Simulation summary

crystal, system, method, remark, N(E) within ~0.4 eV of E_F [states/eV per atom]
GaAl3N3Sb, 2D sheet, r²SCAN+D4, doubtful, 0.125